Relaxed structures from a DFT study of CH2CHCHC adsorbed on Co(0001)

They can include metastable forms and reference structures, such as a clean host or a free molecule. Learned potentials proposed many of the starting structures, and made any amorphous part.

A slab (C4Co64H4, net moment 101.9 μB), relaxed in rev-vdW-DF2 with the first 32 atoms held:
72
Lattice="9.913 0 0 -4.9565 8.5849 0 0 0 22.5" pbc="T T F"
Co 0 1.431 6
Co 2.478 1.431 6
Co 4.957 1.431 6
Co 7.435 1.431 6
Co -1.239 3.577 6
Co 1.239 3.577 6
Co 3.717 3.577 6
Co 6.196 3.577 6
Co -2.478 5.723 6
Co 0 5.723 6
Co 2.478 5.723 6
Co 4.957 5.723 6
Co -3.717 7.87 6
Co -1.239 7.87 6
Co 1.239 7.87 6
Co 3.717 7.87 6
Co 1.239 0.715 8.001
Co 3.717 0.715 8.001
Co 6.196 0.715 8.001
Co 8.674 0.715 8.001
Co 0 2.862 8.001
Co 2.478 2.862 8.001
Co 4.957 2.862 8.001
Co 7.435 2.862 8.001
Co -1.239 5.008 8.001
Co 1.239 5.008 8.001
Co 3.717 5.008 8.001
Co 6.196 5.008 8.001
Co -2.478 7.154 8.001
Co 0 7.154 8.001
Co 2.478 7.154 8.001
Co 4.957 7.154 8.001
Co 2.48 1.425 10.038
Co 4.96 1.427 10.035
Co 7.436 1.431 10.02
Co -1.232 3.572 10.041
Co 1.246 3.574 10.044
Co 3.716 3.567 10.048
Co 6.199 3.575 10.037
Co -2.479 5.723 10.033
Co 0.005 5.721 10.03
Co 2.492 5.724 10.034
Co 4.952 5.71 10.025
Co -3.716 7.891 10.045
Co -1.231 7.864 10.028
Co 1.254 7.865 10.042
Co 3.719 7.867 10.023
Co 0.01 1.429 10.061
Co 3.736 0.692 11.963
Co 6.179 0.719 11.968
Co 8.645 0.754 11.979
Co 2.488 2.849 12
Co 0.012 2.905 12.005
Co 4.966 2.857 11.978
Co 7.433 2.868 11.965
Co -1.238 5.022 11.971
Co 1.252 5.038 11.957
Co 3.724 4.982 11.978
Co 6.203 5.004 11.976
Co 4.998 7.106 11.993
Co -2.48 7.154 11.964
Co 0.013 7.152 11.972
Co 1.247 0.736 12.097
Co 2.459 7.128 12.068
C 3.746 7.839 13.189
C 1.063 2.013 13.771
H 0.231 2.773 13.887
C 9.101 0.338 13.987
C 0.646 0.657 14.024
H 1.987 2.376 14.251
H -3.646 8.57 14.583
H 8.431 0.808 14.722

A slab (C4Co64H4, net moment 102 μB), relaxed in rev-vdW-DF2 with the first 32 atoms held:
72
Lattice="9.913 0 0 -4.9565 8.5849 0 0 0 22.5" pbc="T T F"
Co 0 1.431 6
Co 2.478 1.431 6
Co 4.957 1.431 6
Co 7.435 1.431 6
Co -1.239 3.577 6
Co 1.239 3.577 6
Co 3.717 3.577 6
Co 6.196 3.577 6
Co -2.478 5.723 6
Co 0 5.723 6
Co 2.478 5.723 6
Co 4.957 5.723 6
Co -3.717 7.87 6
Co -1.239 7.87 6
Co 1.239 7.87 6
Co 3.717 7.87 6
Co 1.239 0.715 8.001
Co 3.717 0.715 8.001
Co 6.196 0.715 8.001
Co 8.674 0.715 8.001
Co 0 2.862 8.001
Co 2.478 2.862 8.001
Co 4.957 2.862 8.001
Co 7.435 2.862 8.001
Co -1.239 5.008 8.001
Co 1.239 5.008 8.001
Co 3.717 5.008 8.001
Co 6.196 5.008 8.001
Co -2.478 7.154 8.001
Co 0 7.154 8.001
Co 2.478 7.154 8.001
Co 4.957 7.154 8.001
Co 0.003 1.432 10.034
Co 2.485 1.438 10.03
Co 4.959 1.421 10.034
Co 7.441 1.424 10.035
Co -1.239 3.588 10.04
Co 1.246 3.578 10.035
Co 3.729 3.584 10.043
Co 6.189 3.552 10.002
Co -2.475 5.738 10.043
Co 2.49 5.721 10.045
Co 4.956 5.727 10.021
Co -1.248 7.862 10.046
Co 1.239 7.864 10.04
Co 3.724 7.864 10.034
Co 0.001 5.714 10.051
Co -3.7 7.866 10.053
Co 6.215 4.929 11.947
Co 3.72 0.735 11.962
Co 6.204 0.715 11.979
Co 8.677 0.724 11.971
Co 1.247 0.755 11.966
Co 4.96 2.832 11.976
Co 7.436 2.846 11.963
Co 0.001 2.878 11.97
Co 2.488 2.878 11.974
Co -1.266 5.021 12.021
Co 1.261 5.006 11.976
Co 0.016 7.156 11.977
Co 2.468 7.162 11.971
Co 4.971 7.218 12.003
Co 3.7 4.997 12.08
Co -2.439 7.184 12.097
C 5.029 5.694 13.166
C -1.901 6.335 13.905
C 5.45 6.74 14.02
H -2.026 5.242 14.059
C -3.067 7.158 14.108
H -0.98 6.722 14.355
H -2.906 8.107 14.632
H 4.747 7.207 14.722

A slab (C4Co64H4, net moment 102.3 μB), relaxed in rev-vdW-DF2 with the first 32 atoms held:
72
Lattice="9.913 0 0 -4.9565 8.5849 0 0 0 22.5" pbc="T T F"
Co 0 1.431 6
Co 2.478 1.431 6
Co 4.957 1.431 6
Co 7.435 1.431 6
Co -1.239 3.577 6
Co 1.239 3.577 6
Co 3.717 3.577 6
Co 6.196 3.577 6
Co -2.478 5.723 6
Co 0 5.723 6
Co 2.478 5.723 6
Co 4.957 5.723 6
Co -3.717 7.87 6
Co -1.239 7.87 6
Co 1.239 7.87 6
Co 3.717 7.87 6
Co 1.239 0.715 8.001
Co 3.717 0.715 8.001
Co 6.196 0.715 8.001
Co 8.674 0.715 8.001
Co 0 2.862 8.001
Co 2.478 2.862 8.001
Co 4.957 2.862 8.001
Co 7.435 2.862 8.001
Co -1.239 5.008 8.001
Co 1.239 5.008 8.001
Co 3.717 5.008 8.001
Co 6.196 5.008 8.001
Co -2.478 7.154 8.001
Co 0 7.154 8.001
Co 2.478 7.154 8.001
Co 4.957 7.154 8.001
Co 2.486 1.421 10.037
Co 4.94 1.431 10.031
Co 7.468 1.431 9.998
Co -1.227 3.576 10.031
Co 1.247 3.564 10.038
Co 3.716 3.579 10.028
Co 6.201 3.572 10.025
Co -2.468 5.72 10.028
Co 0.012 5.718 10.019
Co 2.481 5.735 10.039
Co 4.965 5.723 10.035
Co -3.711 7.865 10.039
Co 0.003 1.417 10.056
Co -1.226 7.872 10.067
Co 1.26 7.861 10.053
Co 3.714 7.867 10.051
Co 1.267 0.711 11.979
Co 8.64 0.701 12.021
Co 6.173 0.815 11.95
Co -0.003 2.846 11.978
Co 2.491 2.842 11.979
Co 4.954 2.893 11.973
Co 7.439 2.875 11.953
Co -1.236 5.003 11.963
Co 1.249 4.971 11.956
Co 3.725 4.992 11.958
Co 6.204 5.009 11.967
Co -2.492 7.145 11.979
Co -0.001 7.097 12.017
Co 4.964 7.149 11.983
Co 3.739 0.702 12.122
Co 2.506 7.116 12.098
C 5.098 0.008 13.226
C 3.167 7.979 13.86
H 8.004 0.491 14.014
C 2.005 7.156 14.117
C 0.601 7.555 14.058
H 4.095 7.597 14.307
H 2.191 6.221 14.656
H -0.079 7.058 14.761

A slab (C4Co64H4, net moment 102.1 μB), relaxed in rev-vdW-DF2 with the first 32 atoms held:
72
Lattice="9.913 0 0 -4.9565 8.5849 0 0 0 22.5" pbc="T T F"
Co 0 1.431 6
Co 2.478 1.431 6
Co 4.957 1.431 6
Co 7.435 1.431 6
Co -1.239 3.577 6
Co 1.239 3.577 6
Co 3.717 3.577 6
Co 6.196 3.577 6
Co -2.478 5.723 6
Co 0 5.723 6
Co 2.478 5.723 6
Co 4.957 5.723 6
Co -3.717 7.87 6
Co -1.239 7.87 6
Co 1.239 7.87 6
Co 3.717 7.87 6
Co 1.239 0.715 8.001
Co 3.717 0.715 8.001
Co 6.196 0.715 8.001
Co 8.674 0.715 8.001
Co 0 2.862 8.001
Co 2.478 2.862 8.001
Co 4.957 2.862 8.001
Co 7.435 2.862 8.001
Co -1.239 5.008 8.001
Co 1.239 5.008 8.001
Co 3.717 5.008 8.001
Co 6.196 5.008 8.001
Co -2.478 7.154 8.001
Co 0 7.154 8.001
Co 2.478 7.154 8.001
Co 4.957 7.154 8.001
Co 0.004 1.446 10.046
Co 2.488 1.426 10.018
Co 4.966 1.427 10.036
Co 7.442 1.425 10.034
Co 1.227 3.567 10.048
Co 3.723 3.579 10.03
Co 6.2 3.575 10.035
Co -2.479 5.723 10.041
Co 0.003 5.724 10.036
Co 2.485 5.722 10.035
Co 4.971 5.716 10.025
Co -3.711 7.867 10.033
Co -1.241 7.864 10.041
Co 1.244 7.864 10.037
Co -1.218 3.57 10.051
Co 3.731 7.872 10.052
Co 2.504 2.882 11.945
Co 3.745 0.723 11.964
Co 6.194 0.706 11.975
Co 8.645 0.718 11.99
Co 1.264 0.774 11.981
Co 4.956 2.863 11.976
Co 7.415 2.876 11.955
Co -1.24 5.015 11.971
Co 1.241 5.012 11.972
Co 3.723 5.015 11.971
Co 6.198 4.987 11.984
Co 2.482 7.148 11.979
Co 4.931 7.109 12.029
Co -0.004 7.155 11.977
Co -0.019 2.882 12.11
Co -2.447 7.129 12.063
C -3.734 7.866 13.194
H 8.916 0.781 13.899
C -0.009 1.319 13.851
C 1.162 0.46 13.985
C -0.029 2.721 14.155
H -0.962 3.143 14.542
H 0.877 3.155 14.591
H 1.976 0.762 14.654

A slab (C4Co64H4, net moment 102.1 μB), relaxed in rev-vdW-DF2 with the first 32 atoms held:
72
Lattice="9.913 0 0 -4.9565 8.5849 0 0 0 22.5" pbc="T T F"
Co 0 1.431 6
Co 2.478 1.431 6
Co 4.957 1.431 6
Co 7.435 1.431 6
Co -1.239 3.577 6
Co 1.239 3.577 6
Co 3.717 3.577 6
Co 6.196 3.577 6
Co -2.478 5.723 6
Co 0 5.723 6
Co 2.478 5.723 6
Co 4.957 5.723 6
Co -3.717 7.87 6
Co -1.239 7.87 6
Co 1.239 7.87 6
Co 3.717 7.87 6
Co 1.239 0.715 8.001
Co 3.717 0.715 8.001
Co 6.196 0.715 8.001
Co 8.674 0.715 8.001
Co 0 2.862 8.001
Co 2.478 2.862 8.001
Co 4.957 2.862 8.001
Co 7.435 2.862 8.001
Co -1.239 5.008 8.001
Co 1.239 5.008 8.001
Co 3.717 5.008 8.001
Co 6.196 5.008 8.001
Co -2.478 7.154 8.001
Co 0 7.154 8.001
Co 2.478 7.154 8.001
Co 4.957 7.154 8.001
Co 0.007 1.427 10.026
Co 2.487 1.426 10.033
Co 4.966 1.434 10.033
Co 7.444 1.417 10.042
Co -1.239 3.564 10.032
Co 1.249 3.578 10.027
Co 3.721 3.574 10.038
Co 6.193 3.567 10.029
Co -2.474 5.714 10.028
Co 0 5.719 10.03
Co 2.483 5.727 10.034
Co 4.962 5.734 10.048
Co -3.721 7.859 10.04
Co -1.233 7.866 10.031
Co 1.248 7.869 10.043
Co 3.725 7.873 10.076
Co 1.287 0.709 11.955
Co 3.733 0.704 11.975
Co 6.148 0.68 12.034
Co 0.034 2.89 11.953
Co 2.481 2.851 11.973
Co 4.943 2.864 11.986
Co 7.41 2.909 12.023
Co -1.244 5 11.966
Co 1.228 5.002 11.962
Co 3.722 4.975 11.957
Co 6.202 5.004 11.965
Co -2.484 7.143 11.966
Co -0.009 7.147 11.968
Co 2.462 7.113 12.014
Co 8.786 0.753 12.07
Co 4.918 7.125 12.066
C 7.354 1.43 13.185
C 3.631 7.196 13.794
H 2.505 7.138 13.9
C 8.436 1.176 14.066
C 4.169 8.505 14.11
H 4.08 6.361 14.349
H -1.014 2.009 14.607
H -4.774 8.528 14.618
